First-principles data

Within r²SCAN, Ta (space group Im$\bar{3}$m) is found to have a resistivity rise at 300 K of 0.35 % per K, a resistivity at 77 K of 2.7 μΩ cm, a resistivity of 8nm wire along best of three axes at 300 K of 20 μΩ cm, a current weighted mean free path at 300 K of 3.4 nm, a Drude lifetime at 300 K of 4.4 fs and an electronic thermal conductivity by Wiedemann Franz at 300 K of 51 W/(m K).
Within r²SCAN, NiSi$_2$ (space group Fm$\bar{3}$m) is found to have a resistivity rise at 300 K of 0.39 % per K, a resistivity at 77 K of 1.4 μΩ cm, a resistivity of 8nm wire along best of three axes at 300 K of 23 μΩ cm, a current weighted mean free path at 300 K of 14 nm, a Drude lifetime at 300 K of 15 fs and an electronic thermal conductivity by Wiedemann Franz at 300 K of 63 W/(m K).
SrAu$_3$In$_3$ (space group Pmmn) was studied in r²SCAN, where its resistivity rise at 300 K equals 0.34 % per K, its resistivity at 77 K equals 4.9 μΩ cm, its resistivity of 8nm wire along best of three axes at 300 K equals 33 μΩ cm, its current weighted mean free path at 300 K equals 8.6 nm, its Drude lifetime at 300 K equals 9.6 fs and its electronic thermal conductivity by Wiedemann Franz at 300 K equals 33 W/(m K).
Within r²SCAN, B2 YIn is found to have a resistivity rise at 300 K of 0.34 % per K, a resistivity at 77 K of 5.9 μΩ cm, a resistivity of 8nm wire along best of three axes at 300 K of 53 μΩ cm, a current weighted mean free path at 300 K of 8.7 nm, a Drude lifetime at 300 K of 12 fs and an electronic thermal conductivity by Wiedemann Franz at 300 K of 26 W/(m K).